Simulation summary

| compound | symmetry | case | theory | CBM effective mass [m_0] |
|---|---|---|---|---|
| dimorphite (As4S3) | Pnma | at 2 GPa | r2SCAN+D3(BJ) | 0.91 |